First-principles data

1. 2-atom Co cluster on the TiN(111) surface terminated with a monolayer of O substituting for the next N layer, lowest heaped or upright form: r2SCAN+rVV10 (remark: an idealized termination) shortest Co-Co bond length in the cluster 2.14 Å, min. distance to a surface oxygen atom 2.06 Å, qB(cluster) 0.82 e, total Hirshfeld spin moment of the cluster 4.9 μ_B, cluster adhesion energy referenced to the unrelaxed gas-phase cluster in its supported shape (positive means bound) 2.63 eV